First-principles data

crystal; symmetry; case; method; remark; result
CsRbTe; P4/nmm; -; DFT-r2SCAN; -; "calculated widest band gap in the vicinity of the Fermi level 2.236 eV; calculated energy gap between occupied and unoccupied states 2.236 eV"
Ba2CuF6; Cmce; neutral Cu-site vacancy (V_Cu), cell size N_atoms = 36; DSH; doubtful; calculated widest band gap in the vicinity of the Fermi level 4.548 eV